Within r2SCAN+rVV10, the reaction O-H* + Si2Cl6 → O-Si(SiCl3)Cl2* + HCl (first ligand exchange; SiCl3 = trichlorosilyl) on amorphous SiO<sub>2</sub> surface with an OH density of 4.1 nm⁻² (1.45 nm² cell) (remark: one patch of a glass that a learned potential made) is found to have a length of the newly formed Si-O bond in the product of 1.62 Å and a length of the newly formed H-O bond in the product of 0.97 Å.